We ran DFT-HSE06 on a neutral vacancy on the Ti sublattice (VTi) in Ti$_{3}$Sn in Pm$\bar{3}$n, #223 (32-atom cell, Sn-rich) (remark: doubtful: it includes the strain energy of another functional's geometry) and found that its defect formation enthalpy ΔH$_{f}$ is 0.98 eV.

We ran MACE-MPA-0 (machine-learned potential) on a neutral vacancy on the Y sublattice (VY) (next to 3 Bi and 3 Te) in Y$_{8}$SiBi$_{3}$Te$_{4}$ in R$\bar{3}$m, #166 (32-atom cell, from the pure elements) and found that its defect formation enthalpy ΔH$_{f}$ is 1.48 eV.